Calculated properties

With DFT (PBEsol), we obtain for Ta₆Pd₇ (R3̄m) (on the lattice of Ta6Ni7) a calculated electronic band gap of 0.0 eV.

With r2SCAN meta-GGA, we obtain for HfIrGa₅ (P4/mmm) a calculated electronic band gap of 0.0 eV.

With sX-LDA, we obtain for BaCu₂TiS₄ (I222) (at 1.5 GPa) a calculated electronic band gap of 1.7 eV.

Calculations on C₁₀H₁₀O₂S₂ (C2/c) with DD-r2SCANH yield a calculated electronic band gap of 6.4 eV.

With DFT (PBEsol), we obtain for Mg₂LaTaO₆ (R3̄) a calculated electronic band gap of 4.3 eV.

Calculations on 1T-HfTe₂ (+3.6% shear strain between [11-20] and [0001]) with SCAN+rVV10 yield a calculated electronic band gap of 0.0 eV.

With B3PW91, we obtain for SrPbTe₂ (P4/mmm) a calculated electronic band gap of 2.0 eV.

With HSEsol, we obtain for Ti₂BiSb₃ (Fmm2) (+1% biaxial strain in the (001) plane, other dimensions held) a calculated electronic band gap of 0.0 eV.

With DFT (PBEsol), we obtain for Pb₃MgS₄ (P4/mmm) (+1% biaxial strain in the (001) plane) a calculated electronic band gap of 0.2 eV.

Calculations on Mn3FeCo4 (P4/mmm) with PBEsol+SOC yield a calculated electronic band gap of 0.0 eV.

With HSE06 hybrid DFT, we obtain for Mg2AsBiO6 (R3) (on the lattice of Mg2ScBiO6) a calculated electronic band gap of 3.8 eV.

As measured, unstrained BaSi2 (orthorhombic, BaSi2 type, Pnma) has a band gap of 1.3 eV (300 K, indirect; one of two listed values). Calculations on orthorhombic BaSi2 (Pnma) (+2.4% biaxial strain in the (100) plane) with HSE06 hybrid DFT yield a calculated electronic band gap of 1.3 eV.

With r2SCAN meta-GGA, we obtain for Ta8Nb2VMo (I4/mmm) a calculated electronic band gap of 0.0 eV.

With HSE06 hybrid DFT, we obtain for Cu5Zn2Al (I4/mmm) a calculated electronic band gap of 0.0 eV.

Calculations on Sn2SeSO10 (C2) (at 1.5 GPa) with SCAN yield a calculated electronic band gap of 3.0 eV.

Calculations on PtAu₂AgIn₂ (R3m) (at 6 GPa) with r2SCAN meta-GGA yield a calculated electronic band gap of 0.0 eV.